Calculated properties

We ran DFT (r2SCAN) on tetragonal Ru5CoNb2B2 (No. 127) and found that its 2p orbital population per B atom (occupied states) is 2.5 and its occupied B 2p band center relative to the Fermi level is -4.57 eV. When monoclinic MnZn2Te3 (No. 9) is calculated with r2SCAN+rVV10, the 5p orbital population per Te atom (occupied states) is 5.0 and the barycentre of the filled part of the Te 5p band referenced to the valence band edge Ev is -2.31 eV. We ran r2SCAN+rVV10 on hexagonal Sr3Ba3Sb4As2 (No. 189) and found that its distance to the convex hull is 30 meV atom⁻¹, its E_coh is 3.70 eV atom⁻¹, its ρ is 4.85 g/cm3 and its formation energy with SOC is -1.214 eV atom⁻¹. We ran DFT (r2SCAN) on orthorhombic Ni2MnLa2 (No. 71) and found that its unscreened plasma frequency is 2.45 eV, its √⟨v_F²⟩ is 2.50 ×10⁵ m/s, its product of electrical resistivity ρ and carrier mean free path λ is 22.4 ×10⁻¹⁶ Ω m², its minimum plasma frequency is 2.04 eV, its largest intraband plasma frequency is 2.99 eV and its product of resistivity and electron mean free path along the most favourable axis is 15.5 ×10⁻¹⁶ Ω m².